Task: estimate the hybrid DFT (HSE06) result for the Ag interstitial (Ag_i) in alpha-alumina (R-3c) (charge +2, spin 1/2, about Ci symmetry, nucleus: Al with 6 O at 1.80 to 2.10 Å, 2.87 Å from the atom with the most spin, mean of 2 alike) (remark: the isotropic part lacks core polarization).
Answer: smallest-magnitude principal value of the ²⁷Al hyperfine tensor -3.02 MHz, intermediate-magnitude principal component of A(²⁷Al) -4.10 MHz and ²⁷Al principal hyperfine constant A_ii (largest in magnitude) -4.65 MHz

Task: estimate the RPBE//rev-vdW-DF2 result for the dissociation of adsorbed SiH2Cl2 into adsorbed SiHCl2 and adsorbed H on the Si-terminated (011) surface of IrSi (b < a < c setting) precovered with 5.1 F per nm² (1.57 nm² cell).
Answer: reverse E_a relative to isolated adsorbed products 0.97 eV

Task: estimate the ωB97M-V/C-PCM//B3LYP-D4 with no outer waters and a literature proton hydration energy result for the aqueous half-reaction [Cu(C6H15NO3)(H2O)]²⁺ + e⁻ ⇌ [Cu(C6H15NO3)(H2O)]⁺ (ligand, in any protonation state: triethanolamine) (remark: the same calculation in ωB97M-V/SMD missed its lab check; a structure keeps a stray imaginary mode).
Answer: E°_red (vs. SHE) 0.65 V

Task: estimate the PBEsol + non-self-consistent spin-orbit coupling on rescaled r2SCAN geometries result for a freestanding 1.08 nm (0001) film of osmium (P6_3/mmc) (5 atomic layers, with 7.7 Cl atoms/nm² adsorbed in an ordered layer on the top face).
Answer: N(E_F) per atom of the conductor 1.12 states/(eV atom)

Task: estimate the RPBE on rescaled r2SCAN geometries result for a freestanding 0.66 nm (112) film of niobium phosphide (I4_1md) (6 atomic layers, unlike faces with the top one Nb-terminated, with 3.4 Cl atoms/nm² adsorbed in an ordered layer on the top face) (remark: functionals differ widely on its moments).
Answer: max. site magnetic moment 0.24 μ_B, minimum local magnetic moment (negative if antiparallel to the largest) -0.01 μ_B and summed site magnetic moments Σm_i per 13-atom cell 0.34 μ_B

Task: estimate the DFT-PBEsol result for Cu replacing Sc at the coincidence interface between Al3Sc(111) and Ti(0001) (one solute atom per 0.87 nm², matched at 1:4 surface cells, rotated by 0°, Ti strained by -1.6% and -1.6%) (remark: the same calculation in r2SCAN missed its lab check; an idealized interface, with no sites tried inside the Ti; the conductor would break within itself first).
Answer: Rice-Wang ΔW_sep per solute, solute retained on the cleaved Al3Sc surface (< 0 embrittling) 0.63 eV

Q: What does DFT (r2SCAN) give for C on O's site next to La on Hf's site in HfZrO4 (Pc) (polar orthorhombic phase, Hf and Zr in alternate (001) planes, charge -1, at a 4-fold site of O, C1 symmetry, atom: the defect's C, with 1 O, 2 Zr, 1 Hf and 1 La as neighbours)?
A: The Einstein frequency along the stiffest axis (all other atoms fixed) is 823 1/cm, the Einstein wavenumber along the intermediate principal axis (all other atoms fixed) is 599 1/cm and the Einstein wavenumber along the softest principal axis (all other atoms fixed) is 507 1/cm.

Task: estimate the r2SCAN with half a core hole result for an O atom (neighbours Ga at 1.81 Å (which has 4 O), Zn at 1.92 Å (4 O), Zn at 1.94 Å (4 O)) in amorphous Ga-Zn oxide (Ga:Zn = 1:2) (defect-free, quenched sample 1, 1 eV broadening, energy scale calibrated to ZnO's measured peak) (remark: such values missed their lab check; a learned potential made the glass).
Answer: O K-edge XANES onset energy at σ = 0.25 Mb 532.23 eV, normalized first moment of the O K-edge XAS spectrum over 528–548 eV 539.27 eV, energy of the 1st of 3 peaks in the oxygen K-edge X-ray absorption spectrum 535.2 eV, O K-edge NEXAFS peak energy (2nd peak out of 3) 537.2 eV and oxygen K-edge NEXAFS peak position (3rd peak out of 3) 542.3 eV

Q: What does DD-r2SCAN give for an O-site vacancy (V_O) in cubic scandium oxide (net spin 1 μB at charge +1 and 0 μB at charge 0) (remark: such values missed their lab check)?
A: The E_em^vert (e⁻ capture, initial q = +1) is 1.03 eV, the vertical optical ionization energy, electron to the conduction band, initial charge state 0 is 2.81 eV, the vertical PL energy, valence band hole captured by the defect at q = 0 is 3.91 eV and the vertical photoionization energy for hole emission from charge state +1 is 5.68 eV.

Q: What does transition-state theory with Eckart tunneling on PBE0-D3(BJ)//ωB97X-D3(BJ) give for the gas-phase abstraction Nb((CH3)3CN)(N(CH3)2)3 + CH3 → Nb(CH3C(CH2)(CH3)N)(N(CH3)2)3 + CH4 (remark: not checked against measurements)?
A: The log10 k at 100 °C (high-pressure limit, k in cm³ molecule⁻¹ s⁻¹) is -17.4, the log10 k at 200 °C (high-pressure limit, k in cm³ molecule⁻¹ s⁻¹) is -16.6, the log10 k at 300 °C (high-pressure limit, k in cm³ molecule⁻¹ s⁻¹) is -16.0 and the log10 k at 400 °C (high-pressure limit, k in cm³ molecule⁻¹ s⁻¹) is -15.5.

Q: What does PBEsol on HSE06 geometries give for As on N's site next to Ca on Ga's site in wurtzite GaN (P63mc) (charge +2, spin 1/2, about C1 symmetry, nucleus: Ca with 6 N at 2.17 to 2.65 Å and 2 Ga at 2.55 to 2.66 Å, part of the defect, 2.76 Å from the atom with the most spin)?
A: The calcium-43 NQCC is 3.17 MHz and the N↑ − N↓ in the atom's Voronoi cell is 0.024 electrons.

Task: estimate the rev-vdW-DF2 result for an ordered monolayer of the amine C18H39N (R-NH2 → RNH2*, R = octadecyl) on bare Au(111) substrate (5.49 molecules per nm², 2 per cell) (remark: not checked against measurements; without the herringbone reconstruction; not every molecule is bonded to the surface).
Answer: reaction energy per molecule relative to the uncoated surface and gas-phase molecules (negative = favorable) -2.06 eV and monolayer formation energy per unit area from the uncoated surface and the gas (negative if favourable) -11.3 eV/nm²

Task: estimate the ωB97X-D3(BJ) result for vapor-phase GeH2 insertion into a bond of AlH(CH3)2 producing AlH(GeH2CH3)(CH3).
Answer: first reactant's reacting Al–C bond length 1.95 Å, Mayer bond order (MBO) of the reactive Al–C bond in the first reactant 1.06 and Hirshfeld partial charge on the Al atom of the first reactant 0.55 e

Q: What does DFT-PBEsol give for randomly distributed substitutional Ir on Rh sites in rhodium (Fm-3m) (25.0 per 100 lattice sites)?
A: The smallest nearest-neighbour separation between iridium atoms is 2.66 Å, the smallest separation between any iridium atom and its nearest rhodium neighbour is 2.66 Å and the smallest nearest-neighbour separation between rhodium atoms is 2.66 Å.

Q: What does harmonic transition-state theory on r2SCAN+rVV10//rev-vdW-DF2 give for the AlCl3* → AlCl2* + Cl* step on a η2-CuAl(001) slab with Al/Cu termination, Miller indices referred to axes b < c < a (remark: the same calculation in rev-vdW-DF2 missed its lab check on barriers)?
A: The lg(k_fwd/s⁻¹) at 200 °C is 4.9, the lg(k_fwd/s⁻¹) at 300 °C is 6.3, the lg(k_fwd/s⁻¹) at 400 °C is 7.2, the log10 of the reverse rate constant in s⁻¹ at 300 °C, per site at unit coverages is 8.3 and the log10 of the reactive uptake coefficient per gas-surface collision at T = 300 °C is 0.0.

Task: estimate the result of a mean-field microkinetic model on RPBE//rev-vdW-DF2 (worse than guessing on published processes) for thermal ALD of CoSi on Co/Si-terminated CoSi(100) from Co(CO)3(NO), then Si3H8 (doses: 10 Pa for 2 s then 100 Pa for 10 s, with 5 s purges) (remark: this model missed its lab check; growth from the precursor alone may be false; the model has no sink for the precursor's carbon, so any that stays limits growth; saturation is unsure, as dense layers rebuild the surface; self-limited growth, off the film's composition, with solid SiO2 favoured; growth that counts as self-limited may still rise with the dose).
Answer: net Co growth per cycle at 300 °C 0.59 atoms/nm² and net Si growth per cycle at 300 °C 1.2 atoms/nm²

Task: estimate the DFT (r2SCAN) result for an O atom (bonded to 1 In, 1 Ga and 1 Zn; 3.19 Å from the defect) at an O vacancy holding one H (charge -1; as H on metal; the missing O was bonded to 1 Ga and 3 Zn; nearest metals Zn at 1.5 Å, Ga at 1.7 Å, Zn at 2.0 Å, Zn at 2.3 Å and Ga at 3.5 Å) in a-In–Ga–Zn–O with cation ratio In:Ga:Zn = 1:3:6 (remark: such values missed their lab check; a learned potential made the glass; metals trap two of the electrons, and in HSE06 such forms are almost never as stable as charge +1).
Answer: ¹⁷O quadrupole coupling constant (C_Q) 5.61 MHz and quadrupolar asymmetry parameter η_Q 0.35

Task: estimate the ωB97M-V//r2SCAN+rVV10 result for Zr(NMe2)4 adsorbed on α-cristobalite SiO2(101) with 4.9 F per nm² (coverage 0.61 per nm², reacted: split into ZrC6H18N3F (with F from the surface, on O and Si) and C2H6N (on Si), 1 Zr-N bond opened) (remark: not checked against measurements; other products may be lower).
Answer: E_ads for reactive adsorption from the gas phase (negative if exothermic) -1.47 eV

Task: estimate the HSE06 on r2SCAN geometries result for an O atom (bonded to 2 In and 1 Ga; 3.45 Å from the defect) at an O vacancy (charge +2; the missing O was bonded to 1 In and 2 Ga; nearest metals Ga at 2.2 Å, Ga at 2.3 Å, In at 2.5 Å, Ga at 2.8 Å and Ga at 3.6 Å) in a-InGaO (In:Ga = 1:1) (remark: such values missed their lab check; a learned potential made the glass).
Answer: ¹⁷O quadrupole coupling constant (C_Q) 4.76 MHz

Task: estimate the PBEsol on r2SCAN+rVV10 geometries result for a shorted capacitor of polar (Pca21) HfO2 (001) between W(110) electrodes (8 cation planes thick, bcc W strained to fit the film, abrupt single-domain model, polarization counted from cubic fluorite, with 1/2 O removed for each outermost cation at its top interface, polarized away from the top interface) (remark: not checked against measurements).
Answer: change in electron barrier height at the top interface relative to the stoichiometric interface -0.03 eV

Q: What does r2SCAN+rVV10 give for a single bismuth atom on the ruthenium (0001) surface covered by a full monolayer of hydrogen at fcc hollow sites?
A: The minimum adatom–Ru distance in the ground-state adsorption geometry is 2.71 Å, the vertical distance above the outermost atom of the clean surface, at the minimum-energy site is 1.26 Å, the Bader charge in the most favourable adsorption site is 0.43 e and the magnitude of the Hirshfeld atomic spin population N↑ − N↓ of the adatom at the minimum-energy site is 0.00 μ_B.

Q: What does DD-PBE0 on HSE06 geometries give for the Cu interstitial complexed with Al substituting for Hf (Cu_i–Al_Hf) in monoclinic hafnium oxide (P2_1/c) (charge +1, spin 1/2, about C1 symmetry, nucleus: Hf with 7 O at 2.07 to 2.22 Å and 1 Cu at 2.69 Å, 2.69 Å from the atom with the most spin) (remark: hardly checked against measurements for such a metal; the isotropic part lacks core polarization)?
A: The isotropic component of the ¹⁷⁷Hf hyperfine tensor is -4.05 MHz and the ¹⁷⁷Hf anisotropic hyperfine parameter b (A∥ = a + 2b) is -0.21 MHz.

Q: What does PBEsol on r2SCAN+rVV10 geometries give for an orthorhombic (Pca2_1) Hf0.5Zr0.5O2(001) ferroelectric capacitor with W(110) electrodes at zero bias (8 cation planes thick, ordered alloy, bcc W strained to fit the film, abrupt single-domain model, polarization counted from cubic fluorite, with 1/2 O removed for each outermost cation at its top interface, at the bottom electrode) (remark: the same calculation in r2SCAN+rVV10 missed its lab check; includes any change in the interface's bonding)?
A: The change in the interfacial barrier E_C − E_F on ferroelectric switching (P away from minus toward the electrode) is -0.52 eV.

Task: estimate the r2SCAN+rVV10 result for wurtzite ZnO with Be on 8.33% of the cation sites ((0001) film at -1% biaxial strain, one quasi-random Zn44Be4O48 cell, uniform polarization reversal through the layered hexagonal structure).
Answer: mean displacement of the anion sublattice relative to the cation sublattice 1.299 Å and effective charge per anion over the polarization reversal path -1.97 e

Task: estimate the optB86b-vdW on r2SCAN geometries result for the Ca interstitial (Ca_i) in Ta4N5 (I4/m) (remark: not checked against measurements).
Answer: Ca defect formation energy (reference: elemental bulk Ca) -0.09 eV

Task: estimate the LAK on r2SCAN geometries result for a Ga atom (with a share of the trapped electrons; neighbours O at 1.88, 1.91 and 1.94 Å; nearest metal Ga at 2.76 Å; 1.49 Å from the defect) at an O vacancy with one H 2.4 Å away (charge -1; as H on metal; the missing O was bonded to 3 Ga; the metals nearest to the vacant site are Ga at 1.5 Å, Ga at 1.7 Å, Ga at 2.1 Å, Ga at 3.1 Å and Zn at 3.4 Å) in amorphous Ga-Zn oxide (Ga:Zn = 5:1) (remark: such values missed their lab check; a learned potential made the glass; metals trap two of the electrons).
Answer: ⁷¹Ga QCC (C_Q) -16.9 MHz and quadrupolar asymmetry parameter η_Q 0.81

Task: estimate the RPBE result for a 4-atom Pd cluster on Al(111) (unreacted with the surface) (remark: the same calculation in r2SCAN+rVV10 missed its lab check; a larger cell may hold a lower, longer shape; rests on an intact structure that is metastable against reacting with the surface).
Answer: ΔE(upright or heaped − flat-lying) 1.63 eV

Task: estimate the rev-vdW-DF2 result for N2O* → NO* + N* on acac-precovered Mo(110) (2.3 acac/nm²) (1.75 nm² cell, acac: acetylacetonate) (remark: the layer has a lower arrangement that the search missed; the barrier may be too high, as the path starts above the reactants' lowest state; the layer rearranges into a higher form than its reference, and a lower one may exist).
Answer: stretched N–N distance of the dissociating bond in the transition state 1.80 Å, ν‡ (magnitude of the imaginary frequency, fixed slab) 371 1/cm, net Bader charge on the adsorbate in the activated complex -1.80 e and ΔZPE‡ (forward) -0.03 eV

Q: What does BEEF-vdW on rev-vdW-DF2 geometries give for an ordered monolayer of the alcohol C10H5F17O (R-OH → RO* + ½ H2, R = 1H,1H,2H,2H-perfluorodecyl) on bare TiN(100) (2.8 molecules per nm², 1 per cell) (remark: not checked against measurements)?
A: The reaction energy per molecule relative to the uncoated surface and gas-phase molecules (negative = favorable) is -1.97 eV and the work function of the surface without the monolayer is 3.15 eV.

Q: What does harmonic transition-state theory on r2SCAN+rVV10//rev-vdW-DF2 give for the elementary step CH3NH* + * → CH2NH* + H* on Ni2Al3(10-11) with Al termination (remark: the same calculation in rev-vdW-DF2 missed its lab check on barriers; the barrier may be too low, as DFT didn't follow the whole path)?
A: The lg(k_fwd/s⁻¹) at 200 °C is -0.8, the lg(k_fwd/s⁻¹) at 300 °C is 1.6, the lg(k_fwd/s⁻¹) at 400 °C is 3.3 and the log10 of the reverse rate constant in s⁻¹ at 300 °C, per site at unit coverages is 1.3.

Q: What does RPBE//rev-vdW-DF2 give for the surface reaction AlH(ads) → Al(ads) + H(ads) on Pt(111) (remark: this method puts whole depositions too far uphill)?
A: The reaction energy relative to isolated adsorbed species, without coadsorbate interactions is 0.16 eV.

Task: estimate the DD-PBE0 result for interstitial H in non-crystalline In-Sn oxide of metal ratio In:Sn = 1:1 (mean over sites) (remark: a learned potential made the glass; not checked against measurements; leaves out levels buried in the valence band, so may be too shallow; some of its traps are shallow in r2SCAN, and may ionise in a larger cell).
Answer: occupied Kohn–Sham defect level relative to the CBM, q = -1, hydroxyl beside two trapped electrons -1.26 eV